Calculated properties

Formula	Symmetry	Method	Result
Ge<sub>2</sub>Sb<sub>2</sub>S<sub>5</sub>	P-3m1	HSE06	calculated band gap 0.00 eV
AlB2-type ZrB<sub>2</sub>	-	r2SCAN	interband ε2 (3 eV) 14; interband ε2 (5 eV) 8.3